DFT results

Ni substituting for Cu in TiCu2Al (Fm-3m) (1 in 16) was studied in r2SCAN meta-GGA, where its density of states N(E) averaged over approximately E_F ± 0.4 eV equals 0.390 states/eV per atom.

The (1 1 0) facet of CuTiHf (No. 129) (slab thickness = 10.8 Å) was studied in HISS, where its calculated band-gap energy equals 0.00 eV.

Within r2SCAN meta-GGA, As substituting for Po (6-fold site) in RaPo3 (P4/mbm) (1 in 24) (remark: doubtful: the moment doesn't fit the electron count, so bands are partly filled on this k-mesh) is found to have a net spin magnetisation per cell of 0.763 μB and a largest atomic spin magnetic moment of 0.241 μB.

Within MS-B86bl, the (112̄0) facet of Al₂CuPtTi₂ (No. 187) (slab thickness = 6.5 Å) is found to have a WF of 4.57 eV.

Within DFT (PBEsol), Ti4MoC5 (R-3m) is found to have an elastic tensor component C33 of 530.7 GPa, an elastic tensor component C44 of 213.2 GPa and a Poisson's ratio (Voigt–Reuss–Hill average) of 0.212.

Within HSE12s, CoSc₂SiGe (No. 12) is found to have a density of states N(E) averaged over approximately E_F ± 0.4 eV of 0.431 states/eV per atom.

A neutral nickel vacancy defect (14-fold site) in Ni₈Co₄Y (No. 12) (26-atom supercell, referenced to the pure elements) was studied in BEEF-vdW (remark: doubtful: it includes the strain energy of another functional's geometry), where its formation energy E_f equals 1.49 eV.

Within BEEF-vdW, the (11-20) surface of Ti3AgS6 (R-3) (8.8 Å film) is found to have a density of states N(E) averaged over approximately E_F ± 0.2 eV of 0.452 states/eV per atom.

Within HSE06 hybrid DFT, Ru substituting for W in D019 WIr3 (P63/mmc) (1 in 6) is found to have a density of states N(E) averaged over approximately E_F ± 0.4 eV of 0.513 states/eV per atom.

Within r2SCAN meta-GGA, a phosphorus-on-sulfur substitution (5-fold site) in AuLaS₂ (No. 57) (1 in every 16 substituted) is found to have a substitution energy E_sub of 2.55 eV.

A neutral H interstitial in Y4N2STe2 (C2/m) (27-atom cell) was studied in DFT (PBEsol) (remark: doubtful), where its net spin magnetisation per cell equals 0.205 μB and its largest atomic spin magnetic moment equals 0.011 μB.

Within r2SCAN meta-GGA, a neutral potassium vacancy defect (12-fold site) in gamma-potassium carbonate (24-atom simulation cell) is found to have a net spin magnetisation per cell of 1 μB and a largest atomic spin magnetic moment of 0.092 μB.

Within r²SCAN+rVV10, a titanium-on-germanium substitution in GeBi₄Te₇ (No. 164) (1 in every 4 substituted) (remark: doubtful: the moment doesn't fit the electron count, so bands are partly filled on this k-mesh) is found to have a net spin magnetisation per cell of 1.829 μB and a largest atomic spin magnetic moment of 1.537 μB.

Within r²SCAN+D3(BJ)-ATM, the (1 0 0) facet of BiScO₃ (No. 62) (slab thickness = 8.8 Å) is found to have a surface energy σ of 1.13 J/m2.

ordered PtS₁.₅Se₀.₅ (No. 8) was studied in rVV10, where its enthalpy of formation equals -0.44 eV per atom.

A cobalt-on-platinum substitution (next to 8 Fe, 2 Ni and 2 Pt) in NiPt₃Fe₄ (No. 12) (8.33% Co doping) was studied in optPBE-vdW, where its density of states N(E) averaged over approximately E_F ± 0.4 eV equals 0.857 states/eV per atom, its electron spin polarization in an energy window around E_F equals -25.41 %, its net spin magnetisation per cell equals 51.06 μB and its largest atomic spin magnetic moment equals 2.761 μB.

Within WC, the (1 1 0) facet of ZnRhSc₂ (No. 225) (slab thickness = 11.5 Å) (remark: doubtful) is found to have a density of states N(E) averaged over approximately E_F ± 0.2 eV of 0.722 states/eV per atom.

ilmenite-type sodium manganese trichloride was studied in PBEsol+DMFT, where its largest long-lived d-shell local moment in the paramagnetic state equals 4.880 μB and its instantaneous d-shell moment (maximum over sites) equals 4.892 μB.

Within WC, ordered Al₀.₈Ga₀.₂P₀.₄As₀.₆ (No. 8) is found to have a harmonic mean of the directional hole effective masses of 0.359 m₀.

Within DFT (PBEsol), the (0 1 0) facet of Al₂GaCuIr₂Ti₃ (No. 38) (slab thickness = 12.4 Å) is found to have a calculated band-gap energy of 0.00 eV.

Within HSE06 hybrid DFT, the (0001) facet of Al₃Mo₂V₂ (No. 166) (slab thickness = 6.1 Å) (remark: doubtful: it includes the strain energy of another functional's geometry) is found to have a surface energy σ of 2.32 J/m2.

Within r2SCAN meta-GGA, a germanium-on-tin substitution in silver zinc tin sulfide (No. 82) (1 in every 4 substituted) is found to have a length of lattice vector a of 5.796 Å, a cell parameter along the c axis of 10.74 Å, an average distance from the dopant site to its 4 nearest neighbors of 2.243 Å and a relative change in mean atomic volume of -1.676 %.

Au4ZnGe (Fddd) was studied in HSE06 hybrid DFT, where its calculated band-gap energy equals 0.00 eV.

Ga substituting for B in Mg3BN3 (P4/mmm) (1 in 8) was studied in DFT-LDA (remark: doubtful: it includes the strain energy of another functional's geometry), where its substitution energy E_sub equals 3.02 eV.